Computed values

| compound | space group | system | functional | remark | result |
|---|---|---|---|---|---|
| tetragonal Ga3LaNi | I4mm | - | PBEsol+DMFT | - | maximum dynamically screened moment of a d shell in the paramagnetic state 0.040 Bohr magnetons; maximum short-time (τ = 0) d-shell moment 0.983 Bohr magnetons; m*/m_band 1.092 |
| orthorhombic ordered CuSn0.5Ge0.5O3 | Pmm2 | (001) in-plane biaxial strain of -1.5% | PBEsol+DMFT | - | maximum dynamically screened moment of a d shell in the paramagnetic state 0.928 Bohr magnetons; maximum short-time (τ = 0) d-shell moment 0.974 Bohr magnetons |
| rhombohedral palladium monoselenide (PdSe) | R-3m | - | PBEsol+DMFT | - | maximum dynamically screened moment of a d shell in the paramagnetic state 0.030 Bohr magnetons; maximum short-time (τ = 0) d-shell moment 0.863 Bohr magnetons; m*/m_band 1.038 |
| trigonal Al2Co3Mn | P-3m1 | ε_[0001] = +3%, uniaxial | PBEsol+DMFT | - | maximum dynamically screened moment of a d shell in the paramagnetic state 3.247 Bohr magnetons; maximum short-time (τ = 0) d-shell moment 3.466 Bohr magnetons |
| hexagonal MnNiSi | P6_3/mmc | at 1.5 GPa | PBEsol+DMFT | - | maximum dynamically screened moment of a d shell in the paramagnetic state 2.235 Bohr magnetons; maximum short-time (τ = 0) d-shell moment 2.772 Bohr magnetons |
| Ca2FeMoO6 | I4/m | on the lattice of Sr2FeMoO6 | PBEsol+DMFT | - | maximum dynamically screened moment of a d shell in the paramagnetic state 4.720 Bohr magnetons; maximum short-time (τ = 0) d-shell moment 4.748 Bohr magnetons |
| orthorhombic Fe3MnNi8 | Fmmm | +3% [001]/[010] shear strain | PBEsol+DMFT | - | maximum dynamically screened moment of a d shell in the paramagnetic state 3.153 Bohr magnetons; maximum short-time (τ = 0) d-shell moment 3.408 Bohr magnetons |
| monoclinic C4Cr2HfTa | P2/m | - | PBEsol+DMFT | not the ground state | maximum dynamically screened moment of a d shell in the paramagnetic state 1.478 Bohr magnetons; maximum short-time (τ = 0) d-shell moment 2.341 Bohr magnetons; m*/m_band 2.883 |